According to GGA-PBEsol, a Mg3Ga(111) slab (Pm-3m) (7.5 Å thick film) has a surface energy of 0.65 J/m².
According to GGA-PBEsol, a Hf2MoPtSi2(110) slab (Pmc2_1) (10.1 Å thick film) has a surface energy of 2.64 J/m².
According to GGA-PBEsol, the (100) surface of Ir8Cu (I4/mmm) (8.1 Å film) has a surface energy of 3.27 J/m².
At the r2SCAN+SOC level, a WIr8(001) slab (I4/mmm) (3.8 Å thick film) (remark: doubtful: it includes the strain energy of another functional's geometry) shows a surface energy of 3.21 J/m².